Computed values

Crystal & Case & Theory & Remark & Electronic energy of the quartet relative to the sextet [eV] \\
\hline
gaseous Fe(OAc)2⁺ & sextet, cation of: bis(acetato)iron & r2SCAN-D4//ωB97X-D3(BJ) & - & 0.12 \\
gaseous Mo(Me-amd) & name: (N,N'-dimethylacetamidinato)molybdenum & PBE0-D3(BJ)//ωB97X-D3(BJ) & the quartet is spin-contaminated, so the true gap may differ much & 0.55 \\
gaseous FeBr2(CO)⁺ & sextet, cation of: dibromo(carbonyl)iron & PBE0-D3(BJ)//ωB97X-D3(BJ) & the quartet is spin-contaminated, so the true gap may differ much & 0.48 \\
gaseous W(CO)(N2)⁺ & sextet, cation of: carbonyl(dinitrogen)tungsten & ωB97M-V//ωB97X-D3(BJ) & - & 0.47 \\
gaseous FeCl & name: iron monochloride & r2SCAN-D4//ωB97X-D3(BJ) & the quartet is spin-contaminated, so the true gap may differ much; a ground state's spin is unsure & 0.13 \\
gaseous Fe(OH) & name: hydroxoiron & ωB97M-V//ωB97X-D3(BJ) & the quartet is spin-contaminated, so the true gap may differ much; a ground state's spin is unsure & -0.06 \\
gaseous Fe(dmbd)⁻ & sextet, anion of: (2,3-dimethylbutadiene)iron & PBE0-D3(BJ)//ωB97X-D3(BJ) & the quartet is spin-contaminated, so the true gap may differ much; a ground state's spin is unsure; the ion may have a lower form & 0.10 \\
gaseous FeF2(CO)3⁺ & sextet, cation of: tricarbonyldifluoroiron & ωB97M-V//ωB97X-D3(BJ) & a ground state's spin is unsure & 0.03 \\
gaseous FeF2(CO)⁺ & sextet, cation of: carbonyldifluoroiron & ωB97M-V//ωB97X-D3(BJ) & - & 0.33 \\
gaseous OsI2⁺ & sextet, cation of: osmium diiodide & ωB97M-V//ωB97X-D3(BJ) & - & 0.16 \\
gaseous Cr(CO)3⁻ & sextet, anion of: tricarbonylchromium & PBE0-D3(BJ)//ωB97X-D3(BJ) & the quartet is spin-contaminated, so the true gap may differ much; a ground state's spin is unsure & 0.17 \\
gaseous Mo(NH3)⁻ & sextet, anion of: amminemolybdenum & PBE0-D3(BJ)//ωB97X-D3(BJ) & the quartet is spin-contaminated, so the true gap may differ much; the ion is at best metastable & 0.65 \\